First-principles data

compound, symmetry, case, theory, result
trigonal Zr4Sb2AsP, P-3m1, "(11-20)-oriented surface, thickness t = 7.7 Å", HSE06, work function 3.97 eV
monoclinic CsBC4N4, C2/c, -, AM05, calculated widest gap near the Fermi level 6.312 eV; calculated gap between filled and empty levels 6.312 eV